Calculated properties

When InGaZnO4 (R3m) doped with niobium to 4.9×10²⁰ atoms/cm³ (4% of the gallium sites) (crystal with Ga and Zn in separate layers, periodic array of neutral dopants, at the undoped r2SCAN lattice, site symmetry m, no spin-orbit coupling) is calculated with LAK on r2SCAN geometries (remark: not checked against measurements; the Fermi level is uncertain), the Fermi level position above the CBM is 1.081 eV.